Computed values

1. Nb2FeB2 (space group P4/mbm): r2SCAN average QTAIM charge of Nb 1.25 e, average QTAIM charge of Fe -0.09 e, average QTAIM charge of B -1.21 e
2. tetragonal MnHf4Sb2 (space group I4/mcm): r2SCAN average QTAIM charge of Hf 1.13 e, average QTAIM charge of Mn -1.67 e, average QTAIM charge of Sb -1.41 e
3. monoclinic PaMg2K3Se6 (space group C2/m): r²SCAN+rVV10 average QTAIM charge of K 0.79 e, average QTAIM charge of Mg 1.69 e, average QTAIM charge of Pa 2.22 e, average QTAIM charge of Se -1.33 e
4. Sc4Pd5Pt4 (space group I4/m): r2SCAN average QTAIM charge of Sc 1.66 e, average QTAIM charge of Pd -0.59 e, average QTAIM charge of Pt -0.91 e
5. tetragonal ordered Cs0.8K0.2Au (space group P4/mmm): r2SCAN average QTAIM charge of Cs 0.76 e, average QTAIM charge of K 0.79 e, average QTAIM charge of Au -0.77 e
6. tetragonal SnAu2Mg7 (space group I4/mmm): r2SCAN average QTAIM charge of Mg 1.46 e, average QTAIM charge of Au -3.58 e, average QTAIM charge of Sn -3.08 e
7. SrTa2Ir2 (space group I4/mmm): r2SCAN average QTAIM charge of Sr 1.36 e, average QTAIM charge of Ta 1.25 e, average QTAIM charge of Ir -1.93 e
8. rhombohedral RhTe6Br3 (space group R-3c): r²SCAN+rVV10 average QTAIM charge of Rh -0.12 e, average QTAIM charge of Te 0.26 e, average QTAIM charge of Br -0.49 e
9. trigonal ErK3Sb2O6 (space group P-3m1): r2SCAN average QTAIM charge of K 0.83 e, average QTAIM charge of Er 2.24 e, average QTAIM charge of Sb 1.73 e, average QTAIM charge of O -1.37 e
10. ZrWIr6 (space group P-6m2): r2SCAN average QTAIM charge of Zr 1.83 e, average QTAIM charge of W 1.32 e, average QTAIM charge of Ir -0.53 e
11. cubic ordered In0.75Al0.25Sb (space group P-43m): r²SCAN+rVV10 average QTAIM charge of In 0.53 e, average QTAIM charge of Al 1.77 e, average QTAIM charge of Sb -0.84 e
12. monoclinic Ga3KCl8 (space group C2/m): r²SCAN+rVV10 average QTAIM charge of K 0.89 e, average QTAIM charge of Ga 1.37 e, average QTAIM charge of Cl -0.63 e